First-principles data

We ran revPBE on orthorhombic tungsten ditelluride (remark: it relaxed far from the starting structure) and found that its spin magnetic moment of W is 0.00 μB.
We ran GGA-PBE on monoclinic violet tungsten oxide and found that its spin magnetic moment of W is 0.00 μB.